Computed values

[SevenNet-0 (machine-learned potential)] CsMgAgSe2 (Cmme, no. 67): formation enthalpy = -0.97 eV atom⁻¹
[PBEsol] SrSbAs (Cmcm), on the lattice of SrBiAs: average nearest-neighbor distance = 3.005 angstrom, avg. NN distance at the Sb site (8 neighbors) = 3.323 angstrom
[PBE0] In4Al2PSb5 (P3m1, no. 156) (remark: doubtful: the run may have ended in a false, metastable or unconverged electronic or spin state): computed VBM–CBM gap = 0.30 eV
[LDA] zinc-blende MgSe, (110) in-plane biaxial strain of +2%: computed smallest valence-to-conduction band gap at the same k-point = 2.307 eV [experiment: unstrained MgSe (zinc blende, F-43m): band gap = 4.05 eV (300 K)]
[PET-OMat-S (machine-learned potential)] Sc4Al3 (P6/mmm, no. 191): G_VRH = 35.37 GPa, Hill-averaged Young's modulus = 89.77 GPa, stiffness matrix element C11 = 134.1 GPa, stiffness matrix element C12 = 54.46 GPa, stiffness matrix element C13 = 35.27 GPa, stiffness matrix element C33 = 85.46 GPa
[HSE12s] NbVRu2 (P4/mmm, no. 123): computed VBM–CBM gap = 0.00 eV
[SevenNet-0 (machine-learned potential)] Cu2CdZrS2Se2 (Fmm2): cell volume per atom = 23.5 Å³ per atom
[PBEsol] BaSrZn4 (P6/mmm, no. 191): formation enthalpy = -0.18 eV atom⁻¹
[r2SCAN] TaVIr6Al4 (I4/mmm, no. 139): cell volume per atom = 13.9 Å³ per atom
[HSE06] MgCd2Hg2Se5 (I-4m2, no. 119), -2.4% [110] uniaxial strain: cell volume per atom = 28.5 Å³ per atom
[M06-SX] Rb2MnI4 (I4/mmm, no. 139): magnetic moment per atom = 0.00 μ_B/atom
[PBEsol] CsGaH4 (F-43m): total (electronic + ionic) dielectric constant = 5.5